[r²SCAN] SmTiPt6 (P4/mmm), (112)-oriented surface: electron work function = 4.7 eV
[r2SCAN+rVV10] Mg3CdSe4 (Pmn21), (110) surface: surface energy per unit area = 0.6 J/m²
[r2SCAN+U, at the ground state's structure] BaMgO2 (P3121): predicted Ce³⁺ 5d level position below the host CBM = -0.28 eV
[r²SCAN] La2RhGe3 (P6/mmm), (10-11)-oriented surface: surface energy per unit area = 1.2 J/m²
[HSEsol] Cd2ZnSe2S (Cmc21): net magnetization = 0.0 μB/atom
[r2SCAN+rVV10] ZrNiBi (F-43m): theoretical density = 9.93 g cm⁻³, E_hull (compound itself excluded from the hull) = 80 meV atom⁻¹, cohesive energy per atom = 4.87 eV atom⁻¹, total DOS at the Fermi energy = 0.64 per eV per atom
[HSE06 with spin-orbit coupling where it matters, over all directions] TlPaO3 (Pm-3m): average electron effective mass = 1.46 mₑ
[r2SCAN+rVV10] Hg4Se3S (P-4m2): elongation of the Wulff shape = 1, equilibrium crystal shape (ECS) flatness = 1.01, percentage of total facet area from the dominant form in the equilibrium morphology = 46 %, average surface energy of the equilibrium crystal shape = 0.27 J/m², formation energy E_f of 5 nm NPs = -0.154 eV atom⁻¹, particle sphericity from the Wulff construction = 0.89
[HSE] SrW2O6 (Pnma): theoretical density = 7.73 g cm⁻³, E_hull (compound itself excluded from the hull) = 99 meV atom⁻¹
[r2SCAN+rVV10, against HSE06's band edges] In2AlSb3 (I-4m2), Si interstitial defect: donor CTL below the CB minimum = 0.26 eV, acceptor level above the VBM = 0.68 eV, ionisation energy of the defect's deepest level with respect to the closer band edge = 0.44 eV
[r²SCAN] SrCd2 (Imma), (011)-oriented surface (remark: on (011), next to Cd): energy of dissociatively adsorbed H2 with adjacent fragments, using the r²SCAN functional = -0.01 eV
[r2SCAN+rVV10] Sc2Nb3Si3 (Amm2): heat of formation = -0.8 eV atom⁻¹
[r2SCAN+rVV10] hcp Sc (P63/mmc), (20-23) surface: electron work function = 3.2 eV; vs experiment: Sc (hcp, P63/mmc): work function = 3.5 eV
[optB86b-vdW] ScTiSe4 (P2/m): net magnetization = 0.0 μB/atom
[r2SCAN+rVV10] Cu2MgSiTeSe3 (Cm): volume = 23 A^3/atom
[RPA, on RPBE's structures] NiCuSb2 (P-3m1), (10-10)-oriented surface: E_ads^RPA(CO) = -0.43 eV